{"formula": "Ta₂MoS₅Se", "sg": "Cm, No. 8", "xc": "rVV10", "wavenumber of the lowest-lying optical phonon at the Brillouin zone centre (negative if imaginary) [cm^-1]": 103.4}
{"formula": "Ir₅Co₉", "sg": "P3m1, No. 156", "case": "substitutional gold impurity at the iridium site (site 3 of 5), 20% Au-doped", "xc": "MS-PBEl", "DOS within ~0.4 eV of E_F [states/eV per atom]": 0.984, "spin polarisation near the Fermi level [%]": -22.67, "net μ_spin per cell [Bohr magnetons]": 17.55, "maximum spin magnetic moment on a single atom [Bohr magnetons]": 1.933}
{"formula": "Ba₄TeI₄", "sg": "C2/m, No. 12", "xc": "GGA-PBEsol", "Debye temperature derived from elastic moduli [K]": 121.4}
{"formula": "Ti₅CrN₆(010) surface", "sg": "C2/m, No. 12", "case": "d_slab = 8.9 Å", "xc": "HSE", "remark": "not the ground state", "calculated band-gap energy [eV]": 0.0}
{"formula": "BaCaCu₂Si₂", "sg": "P3̄m1, No. 164", "case": "substitutional aluminum impurity at the silicon site, 1 of 8 replaced", "xc": "AM05", "remark": "doubtful", "DOS within ~0.4 eV of E_F [states/eV per atom]": 0.602}
{"formula": "RaCa2As2", "sg": "P-3m1", "case": "(11-20) surface, 7.3 Å film", "xc": "MS0", "EA [eV]": 2.6}
{"formula": "MgHgBeS₃(112̄0) surface", "sg": "P3m1, No. 156", "case": "d_slab = 7.7 Å", "xc": "PBEsol+D3", "remark": "doubtful: it includes the strain energy of another functional's geometry", "surface energy per unit area [J/m^2]": 0.5}
{"formula": "TiCo₂Al₅", "sg": "I4/mmm, No. 139", "case": "substitutional nickel impurity at the cobalt site, 1 of 8 replaced", "xc": "GGA-PBEsol", "substitution energy [eV]": -0.2}